Formula; Space group; Case; Method; Remark; Result; measured
stack of α-In2Se3 (fourfold side up), α-In2Se3 (fourfold side down) and α-In2Se3 (fourfold side down) (bottom to top) in AcBbA CaAbC BcCaB stacking; -; registry given bottom first, anions in caps; optB86b-vdW; "not checked against measurements; rough, as the gap is nearly or fully closed; sensitive to the choice of valence shells"; "perpendicular separation of neighbouring atomic planes across the gap between layers 1 and 2 from the bottom 3.021 Å; perpendicular separation of neighbouring atomic planes across the gap between layers 2 and 3 from the bottom 3.042 Å"; -
gas-phase dissociative electron attachment e⁻ + Co(NH2)(iPr-amd) → Co(iPr-amd)⁻ + NH2; -; iPr-amd: N,N'-diisopropylacetamidinato; r2SCAN-D4//ωB97X-D3(BJ); "not checked against measurements; a ground state's spin is unsure"; reaction threshold energy from thermochemistry at 0 K 2.98 eV; -
Pt; Fm-3m; (223) surface, unreconstructed, vicinal to (111); r2SCAN+rVV10 on rescaled PBEsol geometries; not checked against measurements; work function φ 5.7 eV; Pt (Fm-3m): work function 5.32 eV (Richardson plot, thermionic emission)
amorphous In-Ga-Zn-O (In:Ga:Zn = 2:1:1); -; "In atom (bonded to 6 O; 3.70 Å from the defect) at interstitial H (charge -1; as H on metal; nearest metals In at 1.8 Å, In at 2.7 Å, Zn at 2.8 Å, Zn at 2.9 Å and Zn at 3.5 Å)"; LAK on r2SCAN geometries; "such values missed their lab check, which had only other elements; a learned potential made the glass; usually not the lowest form at this charge"; ¹¹⁵In nuclear quadrupole coupling constant (C_Q) -47 MHz; -
reaction Al(CH3)(Cp)* → Al(CH3)* + (Cp)* on Al/Cu-terminated η2-CuAl(001) (axes b < c < a); -; -; harmonic transition-state theory on RPBE//rev-vdW-DF2; the saddle has no imaginary mode on a rigid slab; "log10 of the forward rate coefficient in s⁻¹ at 200 °C 12.0; log10 of the forward rate coefficient in s⁻¹ at 300 °C 12.2; log10 of the forward rate coefficient in s⁻¹ at 400 °C 12.3; log10 of the reverse rate coefficient in s⁻¹ per surface site at 300 °C, for unit coverages of the reacting species 5.7"; -
Ge(100)-(2×1):Cl (one Cl on each dimer atom) with 0.8 Cl per nm² replaced by F; -; 1.28 nm² slab cell; r2SCAN+rVV10; from a provisional projection; "avg. ICOHP (Ge–Ge back bonds, intact), before modification, surface Ge binding 1 added F -4.98 eV; avg. ICOHP (Ge–Ge back bonds, intact), after modification, surface Ge bound to 1 added F -5.08 eV"; -
4H-SiC; P63mc; Ta on C's site, 4H polytype, quasi-cubic (k) C site, charge +2, 1 unpaired electron, Ta relaxed off the site, no free-carrier scattering, 1e20 defects/cm³, 300 K, relaxation-time approximation; HSE06 (partly with r2SCAN force constants) + T-matrix and Boltzmann transport; "the same calculation in r2SCAN missed its lab check on dopants that give free carriers; the defect's scattering is probably a little low; leaves out scattering by the defect's spin or reorientation; from a small supercell, whose images affect the defect strongly"; "frequency below which phonons carry 50% of the heat 2.1 THz; phonon mean free path at 50% cumulative thermal conductivity 760 nm"; -
one N guest atom on suspended monolayer graphene with a V_2 vacancy in which the 4 rim carbons are replaced by O; -; -; r2SCAN+rVV10; "r2SCAN+rVV10 missed the one such barrier measured; bonds of the sheet break open"; "barrier height for translocation through the sheet starting from where it lands 2.03 eV; relative energy ΔE at the permeation TS (vs. free atom) -0.11 eV; energy at the penetration saddle point, ½ N2 reference 4.66 eV; energy relative to an adatom on the pristine sheet, at the transition state for passing through 0.34 eV"; -
amorphous In-Ga-Zn-O (In:Ga:Zn = 10:1:1); -; "Zn atom (bonded to 5 O; to 4 O without the defect; 3.89 Å from the defect) at an O vacancy holding two H (charge 0; as two H on metals; the missing O was bonded to 3 In and 1 Ga; nearest metals Ga at 1.8 Å, In at 2.3 Å, In at 2.4 Å, In at 2.5 Å and In at 3.6 Å)"; LAK on r2SCAN geometries; "such values missed their lab check; a learned potential made the glass; includes a lasting rearrangement of the glass"; ⁶⁷Zn C_Q 18.4 MHz; -
amorphous In-Ga-Zn-O (In:Ga:Zn = 1:4:1); -; "Zn atom (bonded to 4 O; 2.21 Å from the defect) at an O vacancy holding one H (charge +1; as H on metal; the missing O was bonded to 1 In, 1 Ga and 1 Zn; nearest metals Ga at 1.9 Å, In at 2.1 Å, Zn at 2.2 Å, Ga at 3.5 Å and Zn at 3.6 Å)"; r2SCAN; "not checked against measurements; a learned potential made the glass; without the cell's charged background, about 0.2 eV higher per unit of positive charge; with the core hole its sign may differ"; "initial-state Zn 1s core-level binding energy shift relative to the Zn average in the defect-free film 0.12 eV; defect-induced initial-state shift in the Zn 1s binding energy of the same atom 0.64 eV"; -
θ-TaN(0001), with a full layer of NH in the places of the next N; -; adsorbed product of the step N-H* + SiMe3(NMe2) → N-SiMe3* + HNMe2, areal coverage of 1.12 per square nanometer; r2SCAN on r2SCAN+rVV10 geometries; "an idealized termination; the program warned about the relaxation's electronic state; the product may have lower forms"; surface work function in the presence of the adsorbate 3.40 eV; -
HF-induced splitting of Ga(OH)2(H2O)-AsH2 (GaAs model cluster) at its Ga–As bond under aqueous conditions; -; with 6 more explicit water molecules and 1 mol dm⁻³ etchant, entering group attaches to the metal first, not the most favourable route found; r2SCAN-D4/SMD//B3LYP-D4; "this method missed its lab check; the metal has fewer neighbors than in many solids, so may react far more easily than its film; the metal may hold too few waters; ωB97M-V's barriers on metals are below measured ones"; Δ‡G at 25 °C (greatest increase from the reactants or any preceding local minimum) 72.8 kJ mol⁻¹; -
a 5-atom Mg cluster on monolayer h-BN; -; lowest form found, unreacted with the surface; r2SCAN+rVV10; "this method missed its lab check; a larger cell may hold a lower, longer shape"; "energy released per atom when isolated adatoms aggregate into the cluster (positive if exothermic) 0.41 eV; binding energy of one atom to the rest of the adsorbed cluster, relative to an isolated adatom (positive if bound) 0.44 eV; excess energy per atom relative to the bulk metal 1.27 eV; E_b/n relative to isolated gas-phase atoms (positive = bound) 0.55 eV; fragmentation energy into adsorbed clusters of 3 and 2 atoms 1.25 eV"; -
amorphous In-Zn oxide (In:Zn = 2:1); -; "O atom (bonded to 3 In; to 3 In and 1 Zn without the defect; 3.74 Å from the defect) at interstitial H (charge -1; as H on metal; nearest metals Zn at 1.6 Å, Zn at 1.7 Å, In at 2.9 Å, In at 3.3 Å and Zn at 3.6 Å)"; LAK on r2SCAN geometries; "such values missed their lab check; a learned potential made the glass; usually not the lowest form at this charge; includes a lasting rearrangement of the glass"; ¹⁷O NMR quadrupolar coupling parameter C_Q 4.92 MHz; -
Ru(CH2C(CH)CH2) adsorbed on Al/Ru-terminated RuAl(110); -; -; r2SCAN+rVV10//rev-vdW-DF2; "the same calculation in rev-vdW-DF2 missed its lab check; the slab's lower magnetic state isn't used"; formation energy (reference species: Ru(s), CH4(g), H2(g)) 4.67 eV; -
Al2Sc; #227; free-standing (111) nanofilm (thickness 1.53 nm), [1-21] transport at 300 K, 13 atomic layers, two Al-terminated surfaces with an as-cut outer Al–Sc interlayer distance of 1.64 Å; PBEsol on rescaled r2SCAN geometries; not checked against measurements; "width-normalized ballistic conductance 7.90 G₀/nm; Sharvin conductance per unit area 0.402 ×10¹⁵ S/m²; ballistic conductance per unit area relative to bulk 0.735; relative conductivity σ/σ_bulk (constant-τ approximation, same τ for both) 0.639"; -
an N dangling bond (backed by three Ga) with added H near the interface of Si3N4 on the polar faces of GaN; -; 1.0 Å into the GaN from interface 2, the N face, (000-1), of GaN against Si3N4; HSE06; "one site in one model; a lower structure may be missing; not checked against measurements"; "E_bind(H) referenced to H interstitial 4.9 Å deep in GaN, E_F at valence-band maximum of GaN, positive for binding 1.14 eV; binding energy of H (positive for bound) referenced to the H interstitial 4.9 Å deep in GaN, E_F at midgap of GaN 2.46 eV; binding energy (bound if positive) versus interstitial H at a depth of 4.9 Å in GaN, Fermi energy at the CBM of GaN 2.46 eV"; -
formation of the WBr4⁺/Cl⁻ ion pair in electron collisions with free WClBr4 molecules; -; -; CCSD(T)//ωB97X-D3(BJ); "not checked against measurements; some of this molecule's thresholds have a large triples correction"; reaction threshold energy from thermochemistry at 0 K 6.92 eV; -
B diffusion along the coincidence interface between Rh (111) and the Ta-terminated (0001) face of WC-type TaN; -; 16:13 supercell match, relative rotation 13.9°, with the strain (1.5% and 1.5%) applied to TaN; RPBE; "the same calculation in r2SCAN missed its lab check; an idealized interface"; "energy of substitutional B above the most favourable B configuration there 0.98 eV; interstitial B energy relative to the most stable B site there 0.00 eV"; -
bare Nb(110); -; ordered monolayer of the carboxylic acid C5H10O2 (R-COOH → RCOO* + ½ H2, R = butyl), 5.21 molecules per nm², 2 per cell; r2SCAN+rVV10 on rev-vdW-DF2 geometries; not checked against measurements; Φ_bare 4.67 eV; -
reaction Ir(EtCp)* → Ir(cyclo[C(CH2CH2)CHCHCHCH])* + H* on Ir(100); -; -; harmonic transition-state theory on rev-vdW-DF2; "this method missed its lab check on barriers; an adsorbate's ring lies on the surface, and has nearly left its metal"; log10 of the reverse rate coefficient in s⁻¹ per surface site at 300 °C, for unit coverages of the reacting species 3.4; -
interstitial O near the interface of SiO2 on the polar faces of GaN; -; 5.1 Å into the GaN from interface 2, the N face, (000-1), of GaN against SiO2, bonded to 4 Ga at charge +2, bonded to 3 Ga at charge -2; HSE06; "one site in one model; a metastable level; this method missed its lab check; includes rebonding"; "trap energy E_T − E_v in GaN band-edge reference, vertical transition -1 → -2 4.00 eV; E_relax after vertical transition (-1 → -2) 1.78 eV; trap energy E_T − E_v in GaN band-edge reference, vertical transition -2 → -1 0.98 eV; E_relax after vertical transition (-2 → -1) 1.24 eV; mass-weighted structural difference between the equilibrium geometries in charge states -1 and -2 10.0 amu^½ Å"; -
amorphous InGaZnO4; -; "In atom (neighbours O at 2.09, 2.15, 2.18, 2.20, 2.23 and 2.30 Å; nearest metal Ga at 3.01 Å; 2.77 Å from the defect) at interstitial H (charge +1; as a hydroxyl; nearest metals Ga at 2.5 Å, Ga at 2.5 Å, In at 2.8 Å, In at 2.8 Å and Ga at 3.2 Å)"; HSE06 ΔSCF on r2SCAN geometries; "not checked against measurements; a learned potential made the glass; includes a lasting rearrangement of the glass; without the cell's charged background, about 0.2 eV higher per unit of positive charge"; In 3d binding energy relative to the average for indium in the defect-free film -0.19 eV; -
surface dissociation step SiH2I2* + * → SiH2I* + I* on Si/Ti-terminated Ti5Si3(0001); -; -; harmonic transition-state theory on rev-vdW-DF2; "this method missed its lab check on barriers; the program warned about an electronic state; it probably has a faster way to split"; "log10 of the reverse rate coefficient in s⁻¹ per surface site at 300 °C, for unit coverages of the reacting species -5.4; log10 of the fraction of gas-phase collisions with the surface that lead to reaction at 300 °C 0.0"; -
fluorinated monoclinic HfO2(001) surface with 7.6 bridging F atoms per nm²; -; "surface Hf atom (bonded to 4 O and 2 F, and to O of the adsorbate; 0.9 Å below the adsorbate-free surface's top heavy atom) beside intact adsorbed hexafluoroacetylacetone (enol), areal coverage of 0.95 per square nanometer"; PBEsol ΔSCF on r2SCAN+rVV10 geometries; "its lab check passed, but had no case like this; one of several forms of this termination; the surface is metastable, as it has a lower form; at best metastable, as a reacted form is lower; less sure for a transition metal in a compound"; Hf 4f7/2 BE shift from the substrate signal -0.08 eV; -
trinickel silicide; #221; Nb solute, rich limits from the elemental reference phases or the onset of spontaneous vacancy formation, neglecting secondary compound phases; PBEsol on r2SCAN geometries; "the same calculation in r2SCAN missed its lab check; this route is in doubt"; "Q (V_Ni mechanism, equilibrium, Ni-rich, from the most stable site) 4.59 eV; equilibrium activation energy for diffusion by the Ni vacancy mechanism, relative to its most stable site (Si-rich limit) 1.69 eV"; -
otherwise H-terminated AlN(0001)-(2×2) with N adatoms; -; reaction C2H5* + H* → C2H6(g) (recombinative desorption) at an adatom and the nearest rest atom (N-C2H5 and Al-H), in-plane supercell area 1.00 nm²; r2SCAN+rVV10; -; "ΔE_ZPE of activation -0.21 eV; ZPE correction to the reaction energy, with separated products as the final state 0.04 eV"; -
H_i near the a-ZrO2/a-Al2O3 interface; -; site in a-Al2O3 at 1.4 Å from interface no. 2, bound to 1 O in the +1 state and to 1 Zr in the -1 state; HSE06; one site in one model; "net spin magnetic moment in charge state -1 0.00 μ_B; distance from the H atom to its nearest bonded neighbor, Zr, in the -1 charge state 1.870 Å; intrinsic atomic orbital charge, H atom, q = -1 -0.26 e"; -
Ru(0001)-(2×2) with 0.25 ML of O in hcp sites; -; "C atom (in C2H6N; bonded to 3 H and N; C-N 1.46 Å) of the adsorbed product of the step Hf(NMe2)4 → Hf(NMe2)3* + NMe2*, areal coverage of 0.99 per square nanometer"; PBEsol ΔSCF on r2SCAN+rVV10 geometries; "not checked against measurements; the product may have lower forms"; core-level C 1s binding-energy shift (relative to C bonded to 3 H and N in gaseous Hf(NMe2)4, a mean over 8 such atoms, after adding the adsorbate-free surface's work function) -0.32 eV; -
the reaction AlI3* → AlI2* + I* on Al-terminated γ-TiAl(110) precovered with 4.4 N(CH3)2 per nm²; -; 1.37 nm² cell; RPBE//rev-vdW-DF2; "the saddle has no imaginary mode on a rigid slab; the layer rearranges into a higher form than its reference, and a lower one may exist; the clean surface's value is doubtful; it binds differently on the clean surface"; transition-state energy relative to that on the clean surface, both referenced to the gas phase 3.74 eV; -
α-Al2O3; R-3c; Hg on Al's site, charge +1, spin 1, about C3 symmetry, nucleus: O with 4 Al at 1.84 to 2.01 Å, 4.2 Å from the atom with the most spin, mean of 3 alike; r2SCAN on HSE06 geometries; -; "¹⁷O NQCC 2.01 MHz; Voronoi spin population of the atom 0.026 electrons"; -
MnP-type NiSi with W substituted on Ni sites at the (011) twin boundary; -; most open Ni substitutional site, solute coverage 1/0.66 nm⁻²; r2SCAN; not checked against measurements; ΔE_seg from a substitutional site in bulk NiSi (negative = attractive) -0.05 eV; -